Computed values

When N substituting for O in LaOH (P4/nmm) (1 in 8) is calculated with SevenNet-l3i5 (machine-learned potential), the substitution energy is 4.5 eV.

When substitutional Cu on the Mg site (CuMg) in Mg2Cs2Br3I3 (P-6m2) (substitution level 1/6) is calculated with PET-OMat-S (machine-learned potential), the substitution energy is 3.4 eV.

We ran PET-OMat-S (machine-learned potential) on substitutional Y on the Hf site (YHf) in C15 W2Hf (Fd-3m) (substitution level 1/8) and found that its substitution energy is 1.1 eV.

When substitutional Re on the Mo site (ReMo) in MoWS3Se (P3m1) (substitution level 1/4) is calculated with DFT-LDA (remark: doubtful: it includes the strain energy of another functional's geometry), the substitution energy is 1.7 eV.

We ran r2SCAN meta-GGA on substitutional P on the C site (PC) (site 1 of 6) in TaSiC2 (P3m1) (substitution level 1/24) and found that its substitution energy is 0.5 eV.

We ran PET-MAD-S 1.6+D3(BJ) (machine-learned potential) on substitutional Pb on the As site (PbAs) (next to 6 Te) in As2Te3 (C2/m) (substitution level 1/12) and found that its substitution energy is -0.6 eV.

We ran SCAN on substitutional Ga on the Ni site (GaNi) in Al3NiPt (P3m1) (substitution level 1/6) (remark: doubtful: it includes the strain energy of another functional's geometry) and found that its substitution energy is 1.7 eV.

When substitutional Zn on the Al site (ZnAl) (site 2 of 3) in Al6Re (Cmcm) (substitution level 1/24) is calculated with PET-MAD-S 1.6 (machine-learned potential), the substitution energy is 0.2 eV.

When Si substituting for Al (5-fold site) in LaAgAl3 (I4mm) (1 in 27) is calculated with r²SCAN+D3(BJ) (remark: doubtful), the substitution energy is -0.2 eV.

We ran DFT-LDA on substitutional Ga on the Cd site (GaCd) (site 6 of 6) in Cd3SSeTe (P3m1) (substitution level 1/18) (remark: doubtful: it includes the strain energy of another functional's geometry) and found that its substitution energy is 0.8 eV.

When substitutional In on the Si site (InSi) in SiGe7 (P3m1) (substitution level 1/4) is calculated with PET-MAD-S 1.6 (machine-learned potential), the substitution energy is 0.4 eV.

We ran DFT (PBE) on substitutional Sn on the In site (SnIn) in InCu2ScO4 (P-3m1) (doped at 1 in 4, biaxially strained by -1% in the (0001) plane) (remark: doubtful: it includes the strain energy of another functional's geometry) and found that its substitution energy is 0.6 eV.

When Cl substituting for C in Hf2TiCN2 (P3m1) (1 in 4) is calculated with r2SCAN meta-GGA (remark: doubtful), the substitution energy is 2.4 eV.

We ran DFT (PBE) on substitutional W on the Nb site (WNb) in Al6NbTa (P4/mmm) (substitution level 1/4) (remark: doubtful: it includes the strain energy of another functional's geometry) and found that its substitution energy is 1.3 eV.

When substitutional vanadium on the Zr site in a sheet of ZrTiNTe2 (substitution level 1/7) is calculated with PET-OMAD-S (machine-learned potential), the substitution energy is 1.5 eV.

We ran SevenNet-0 (machine-learned potential) on substitutional Ti on the Ge site (TiGe) in rutile GeO2 (substitution level 1/8) and found that its substitution energy is -3.9 eV.

When Sb substituting for Zr in ZrSeF2 (P4/mmm) (1 in 8) is calculated with DFT (PBE), the substitution energy is 5.8 eV.

We ran r2SCAN meta-GGA on Al substituting for Zn (10-fold site) in Lu2Zn17 (R-3m) (1 in 34) (remark: doubtful: it includes the strain energy of another functional's geometry) and found that its substitution energy is 0.1 eV.

When In substituting for Ti in Ba2ZrTiO6 (Pmm2) (1 in 4) is calculated with DFT (PBE) (remark: doubtful: it includes the strain energy of another functional's geometry), the substitution energy is 6.6 eV.

We ran DFT (PBE) on Al substituting for Si (site 2 of 4) in GeSi4C5 (P3m1) (1 in 16) and found that its substitution energy is 1.5 eV.

We ran SevenNet-l3i5 (machine-learned potential) on substitutional Al on the Cd site (AlCd) in Zn2CdS2Se (P3m1) (substitution level 1/4) and found that its substitution energy is -1.1 eV.

We ran PW91 on substitutional Nb on the Ti site (NbTi) in TiN (substitution level 1/16) (remark: doubtful: it includes the strain energy of another functional's geometry) and found that its substitution energy is 1.6 eV.

We ran DFT (PBEsol) on substitutional In on the Zn site (InZn) in SnZnPd4Li2 (R-3m) (substitution level 1/4) and found that its substitution energy is -0.2 eV.

When Ca substituting for Y in MgYAg (P31m) (1 in 9) is calculated with SevenNet-0 (machine-learned potential), the substitution energy is 0.1 eV.

We ran DFT (PBE) on substitutional Te on the Br site (TeBr) in vacancy-ordered double perovskite PtK2Br6 (substitution level 1/24) (remark: doubtful: it includes the strain energy of another functional's geometry) and found that its substitution energy is 1.9 eV.

When substitutional Ge on the Si site (GeSi) in rutile-type SiO2 (substitution level 1/8) is calculated with DFT (PBE) (remark: doubtful: it includes the strain energy of another functional's geometry), the substitution energy is 3.4 eV.

When Bi substituting for Ge (next to 4 Si) in SiGe (P3m1) (1 in 16) is calculated with PET-MAD-S 1.6 (machine-learned potential), the substitution energy is 1.5 eV.

We ran r2SCAN meta-GGA on substitutional Fe on the Ir site (Fe_Ir) in A15 IrV3 (Pm-3n) (substitution level 1/8) (remark: doubtful: it includes the strain energy of another functional's geometry) and found that its substitution energy is 2.0 eV.

We ran vdW-DF-cx on substitutional P on the Si site (PSi) (site 1 of 7) in SnSi7 (P3m1) (substitution level 1/28) (remark: doubtful: it includes the strain energy of another functional's geometry) and found that its substitution energy is 0.2 eV.

When substitutional Sb on the Mo site (SbMo) in MoWS2Te2 (Cm) (substitution level 1/6) is calculated with r²SCAN+D3(BJ), the substitution energy is 4.7 eV.

When La substituting for Zr in HfZr2TiO8 (P-42m) (1 in 4) is calculated with revTPSS (remark: doubtful: it includes the strain energy of another functional's geometry), the substitution energy is 2.6 eV.

When substitutional Au on the Pt site (AuPt) (site 2 of 2) in PdPtGeSi (Pm) (substitution level 1/8) is calculated with PET-OMat-S (machine-learned potential), the substitution energy is 1.5 eV.